- gaseous Ir(OMe), name: methoxoiridium: G0W0@ωB97X-D3(BJ)//ωB97X-D3(BJ) (remark: not checked against measurements) ionization energy of occupied level 7, counted from the highest, degenerate levels grouped 10.2 eV, ionization energy of occupied level 8, counted from the highest, degenerate levels grouped 10.8 eV, ionization energy of occupied level 9, counted from the highest, degenerate levels grouped 11.8 eV, ionization energy of occupied level 10, counted from the highest, degenerate levels grouped 12.1 eV, ionization energy of occupied level 11, counted from the highest, degenerate levels grouped 12.2 eV, ionization energy of occupied level 12, counted from the highest, degenerate levels grouped 15.2 eV
- gaseous BCl3(OMe2), name: trichloro(dimethyl ether)boron: G0W0@ωB97X-D3(BJ)//ωB97X-D3(BJ) ionization energy of occupied level 7, counted from the highest, degenerate levels grouped 14.3 eV, ionization energy of occupied level 8, counted from the highest, degenerate levels grouped 15.1 eV, ionization energy of occupied level 9, counted from the highest, degenerate levels grouped 15.8 eV, ionization energy of occupied level 10, counted from the highest, degenerate levels grouped 16.4 eV, ionization energy of occupied level 11, counted from the highest, degenerate levels grouped 18.1 eV, ionization energy of occupied level 12, counted from the highest, degenerate levels grouped 18.1 eV
- gaseous RhCl(PF3), name: chloro(trifluorophosphine)rhodium: G0W0@ωB97X-D3(BJ)//ωB97X-D3(BJ) (remark: not checked against measurements; a ground state's spin is unsure) ionization energy of occupied level 7, counted from the highest, degenerate levels grouped 11.7 eV, ionization energy of occupied level 8, counted from the highest, degenerate levels grouped 11.8 eV, ionization energy of occupied level 9, counted from the highest, degenerate levels grouped 12.3 eV, ionization energy of occupied level 10, counted from the highest, degenerate levels grouped 12.5 eV, ionization energy of occupied level 11, counted from the highest, degenerate levels grouped 14.6 eV, ionization energy of occupied level 12, counted from the highest, degenerate levels grouped 15.1 eV
- gaseous CuCl2, name: copper dichloride: G0W0@ωB97X-D3(BJ)//ωB97X-D3(BJ) (remark: not checked against measurements) ionization energy of occupied level 7, counted from the highest, degenerate levels grouped 12.5 eV, ionization energy of occupied level 8, counted from the highest, degenerate levels grouped 12.6 eV, ionization energy of occupied level 9, counted from the highest, degenerate levels grouped 13.1 eV, ionization energy of occupied level 10, counted from the highest, degenerate levels grouped 13.9 eV, ionization energy of occupied level 11, counted from the highest, degenerate levels grouped 14.4 eV, ionization energy of occupied level 12, counted from the highest, degenerate levels grouped 14.5 eV
- gaseous Sc(OMe), name: methoxoscandium: G0W0@ωB97X-D3(BJ)//ωB97X-D3(BJ) (remark: not checked against measurements) ionization energy of occupied level 7, counted from the highest, degenerate levels grouped 39.4 eV
- gaseous FeO(OH)2, name: dihydroxooxoiron: G0W0@ωB97X-D3(BJ)//ωB97X-D3(BJ) (remark: not checked against measurements) ionization energy of occupied level 7, counted from the highest, degenerate levels grouped 12.4 eV, ionization energy of occupied level 8, counted from the highest, degenerate levels grouped 12.8 eV, ionization energy of occupied level 9, counted from the highest, degenerate levels grouped 13.1 eV, ionization energy of occupied level 10, counted from the highest, degenerate levels grouped 13.9 eV, ionization energy of occupied level 11, counted from the highest, degenerate levels grouped 14.5 eV, ionization energy of occupied level 12, counted from the highest, degenerate levels grouped 14.6 eV
- gaseous SiH2(OMe)2, name: dimethoxysilane: G0W0@ωB97X-D3(BJ)//ωB97X-D3(BJ) ionization energy of occupied level 7, counted from the highest, degenerate levels grouped 15.6 eV, ionization energy of occupied level 8, counted from the highest, degenerate levels grouped 16.1 eV, ionization energy of occupied level 9, counted from the highest, degenerate levels grouped 16.3 eV, ionization energy of occupied level 10, counted from the highest, degenerate levels grouped 16.6 eV, ionization energy of occupied level 11, counted from the highest, degenerate levels grouped 18.4 eV
- gaseous C2F5I, name: pentafluoroiodoethane: G0W0@ωB97X-D3(BJ)//ωB97X-D3(BJ) ionization energy of occupied level 7, counted from the highest, degenerate levels grouped 17.6 eV, ionization energy of occupied level 8, counted from the highest, degenerate levels grouped 18.6 eV, ionization energy of occupied level 9, counted from the highest, degenerate levels grouped 20.0 eV
- gaseous La(SiH3)Cl2, name: dichloro(silyl)lanthanum: G0W0@ωB97X-D3(BJ)//ωB97X-D3(BJ) (remark: not checked against measurements) ionization energy of occupied level 7, counted from the highest, degenerate levels grouped 12.3 eV, ionization energy of occupied level 8, counted from the highest, degenerate levels grouped 16.8 eV, ionization energy of occupied level 9, counted from the highest, degenerate levels grouped 23.2 eV, ionization energy of occupied level 10, counted from the highest, degenerate levels grouped 23.7 eV, ionization energy of occupied level 11, counted from the highest, degenerate levels grouped 27.1 eV, ionization energy of occupied level 12, counted from the highest, degenerate levels grouped 27.5 eV
- gaseous InCl2(PH3), name: dichloro(phosphine)indium: G0W0@ωB97X-D3(BJ)//ωB97X-D3(BJ) (remark: not checked against measurements) ionization energy of occupied level 7, counted from the highest, degenerate levels grouped 12.0 eV, ionization energy of occupied level 8, counted from the highest, degenerate levels grouped 12.1 eV, ionization energy of occupied level 9, counted from the highest, degenerate levels grouped 14.1 eV, ionization energy of occupied level 10, counted from the highest, degenerate levels grouped 14.6 eV, ionization energy of occupied level 11, counted from the highest, degenerate levels grouped 15.4 eV, ionization energy of occupied level 12, counted from the highest, degenerate levels grouped 15.4 eV
- gaseous Zr(OMe)3(SMe), name: (methanethiolato)trimethoxozirconium: G0W0@ωB97X-D3(BJ)//ωB97X-D3(BJ) (remark: not checked against measurements) ionization energy of occupied level 7, counted from the highest, degenerate levels grouped 12.2 eV, ionization energy of occupied level 8, counted from the highest, degenerate levels grouped 14.7 eV, ionization energy of occupied level 9, counted from the highest, degenerate levels grouped 15.2 eV, ionization energy of occupied level 10, counted from the highest, degenerate levels grouped 15.4 eV, ionization energy of occupied level 11, counted from the highest, degenerate levels grouped 15.5 eV, ionization energy of occupied level 12, counted from the highest, degenerate levels grouped 19.3 eV
- gaseous MoCpCl, name: chloro(cyclopentadienyl)molybdenum: G0W0@ωB97X-D3(BJ)//ωB97X-D3(BJ) (remark: not checked against measurements) ionization energy of occupied level 7, counted from the highest, degenerate levels grouped 11.9 eV, ionization energy of occupied level 8, counted from the highest, degenerate levels grouped 13.7 eV, ionization energy of occupied level 9, counted from the highest, degenerate levels grouped 13.9 eV, ionization energy of occupied level 10, counted from the highest, degenerate levels grouped 14.5 eV, ionization energy of occupied level 11, counted from the highest, degenerate levels grouped 18.2 eV, ionization energy of occupied level 12, counted from the highest, degenerate levels grouped 18.6 eV
- gaseous HfBr2, name: hafnium dibromide: G0W0@ωB97X-D3(BJ)//ωB97X-D3(BJ) (remark: not checked against measurements; spin-contaminated) ionization energy of occupied level 7, counted from the highest, degenerate levels grouped 24.0 eV
- gaseous Ti(OH)3, name: trihydroxotitanium: G0W0@ωB97X-D3(BJ)//ωB97X-D3(BJ) (remark: not checked against measurements) ionization energy of occupied level 7, counted from the highest, degenerate levels grouped 30.0 eV
- gaseous Mo(CF3)Cl5, name: pentachloro(trifluoromethyl)molybdenum: G0W0@ωB97X-D3(BJ)//ωB97X-D3(BJ) (remark: not checked against measurements) ionization energy of occupied level 7, counted from the highest, degenerate levels grouped 12.8 eV, ionization energy of occupied level 8, counted from the highest, degenerate levels grouped 13.3 eV, ionization energy of occupied level 9, counted from the highest, degenerate levels grouped 14.2 eV, ionization energy of occupied level 10, counted from the highest, degenerate levels grouped 14.3 eV, ionization energy of occupied level 11, counted from the highest, degenerate levels grouped 14.4 eV, ionization energy of occupied level 12, counted from the highest, degenerate levels grouped 14.6 eV
- gaseous TiCl2(OH), name: dichloro(hydroxo)titanium: G0W0@ωB97X-D3(BJ)//ωB97X-D3(BJ) (remark: not checked against measurements) ionization energy of occupied level 7, counted from the highest, degenerate levels grouped 13.2 eV, ionization energy of occupied level 8, counted from the highest, degenerate levels grouped 13.4 eV, ionization energy of occupied level 9, counted from the highest, degenerate levels grouped 18.0 eV, ionization energy of occupied level 10, counted from the highest, degenerate levels grouped 24.3 eV, ionization energy of occupied level 11, counted from the highest, degenerate levels grouped 31.2 eV
- gaseous WSF4, name: tetrafluorosulfidotungsten: G0W0@ωB97X-D3(BJ)//ωB97X-D3(BJ) (remark: not checked against measurements) ionization energy of occupied level 7, counted from the highest, degenerate levels grouped 17.1 eV, ionization energy of occupied level 8, counted from the highest, degenerate levels grouped 17.8 eV, ionization energy of occupied level 9, counted from the highest, degenerate levels grouped 17.8 eV, ionization energy of occupied level 10, counted from the highest, degenerate levels grouped 18.3 eV, ionization energy of occupied level 11, counted from the highest, degenerate levels grouped 22.3 eV, ionization energy of occupied level 12, counted from the highest, degenerate levels grouped 36.8 eV
- gaseous InCl2(OH2), name: aquadichloroindium: G0W0@ωB97X-D3(BJ)//ωB97X-D3(BJ) (remark: not checked against measurements) ionization energy of occupied level 7, counted from the highest, degenerate levels grouped 13.0 eV, ionization energy of occupied level 8, counted from the highest, degenerate levels grouped 13.5 eV, ionization energy of occupied level 9, counted from the highest, degenerate levels grouped 15.1 eV, ionization energy of occupied level 10, counted from the highest, degenerate levels grouped 16.7 eV, ionization energy of occupied level 11, counted from the highest, degenerate levels grouped 20.5 eV, ionization energy of occupied level 12, counted from the highest, degenerate levels grouped 23.9 eV
- gaseous SeMe(NEt2), name: (diethylamido)(methyl)selenium: G0W0@ωB97X-D3(BJ)//ωB97X-D3(BJ) ionization energy of occupied level 7, counted from the highest, degenerate levels grouped 13.1 eV, ionization energy of occupied level 8, counted from the highest, degenerate levels grouped 14.0 eV, ionization energy of occupied level 9, counted from the highest, degenerate levels grouped 14.5 eV, ionization energy of occupied level 10, counted from the highest, degenerate levels grouped 14.6 eV, ionization energy of occupied level 11, counted from the highest, degenerate levels grouped 15.3 eV, ionization energy of occupied level 12, counted from the highest, degenerate levels grouped 16.0 eV
- gaseous BH2(NEt2), name: (diethylamino)borane: G0W0@ωB97X-D3(BJ)//ωB97X-D3(BJ) ionization energy of occupied level 7, counted from the highest, degenerate levels grouped 14.5 eV, ionization energy of occupied level 8, counted from the highest, degenerate levels grouped 14.6 eV, ionization energy of occupied level 9, counted from the highest, degenerate levels grouped 15.0 eV, ionization energy of occupied level 10, counted from the highest, degenerate levels grouped 15.6 eV, ionization energy of occupied level 11, counted from the highest, degenerate levels grouped 16.4 eV, ionization energy of occupied level 12, counted from the highest, degenerate levels grouped 17.6 eV
- gaseous MnF2, name: manganese difluoride: G0W0@ωB97X-D3(BJ)//ωB97X-D3(BJ) (remark: not checked against measurements) ionization energy of occupied level 7, counted from the highest, degenerate levels grouped 15.7 eV, ionization energy of occupied level 8, counted from the highest, degenerate levels grouped 16.4 eV, ionization energy of occupied level 9, counted from the highest, degenerate levels grouped 35.2 eV
- gaseous Mo(cod), name: (1,5-cyclooctadiene)molybdenum: G0W0@ωB97X-D3(BJ)//ωB97X-D3(BJ) (remark: not checked against measurements) ionization energy of occupied level 7, counted from the highest, degenerate levels grouped 8.9 eV, ionization energy of occupied level 8, counted from the highest, degenerate levels grouped 10.8 eV, ionization energy of occupied level 9, counted from the highest, degenerate levels grouped 11.6 eV, ionization energy of occupied level 10, counted from the highest, degenerate levels grouped 11.8 eV, ionization energy of occupied level 11, counted from the highest, degenerate levels grouped 12.1 eV, ionization energy of occupied level 12, counted from the highest, degenerate levels grouped 13.0 eV
- gaseous Co(O)H2, name: dihydridooxocobalt: G0W0@ωB97X-D3(BJ)//ωB97X-D3(BJ) (remark: not checked against measurements; a species has a lower, rearranged form) ionization energy of occupied level 7, counted from the highest, degenerate levels grouped 12.6 eV, ionization energy of occupied level 8, counted from the highest, degenerate levels grouped 12.8 eV, ionization energy of occupied level 9, counted from the highest, degenerate levels grouped 12.9 eV, ionization energy of occupied level 10, counted from the highest, degenerate levels grouped 13.2 eV, ionization energy of occupied level 11, counted from the highest, degenerate levels grouped 13.3 eV, ionization energy of occupied level 12, counted from the highest, degenerate levels grouped 13.8 eV
- gaseous AuMe(PMe3), name: methyl(trimethylphosphine)gold: G0W0@ωB97X-D3(BJ)//ωB97X-D3(BJ) (remark: not checked against measurements) ionization energy of occupied level 7, counted from the highest, degenerate levels grouped 12.8 eV, ionization energy of occupied level 8, counted from the highest, degenerate levels grouped 14.4 eV, ionization energy of occupied level 9, counted from the highest, degenerate levels grouped 14.8 eV, ionization energy of occupied level 10, counted from the highest, degenerate levels grouped 15.5 eV, ionization energy of occupied level 11, counted from the highest, degenerate levels grouped 16.0 eV, ionization energy of occupied level 12, counted from the highest, degenerate levels grouped 18.6 eV